Calculated properties

We ran r2SCAN+D4, Reuss's bound at 300 K on BiAl₂Te₂ (#164) and found that its B_R (300 K, r2SCAN) is 15 GPa.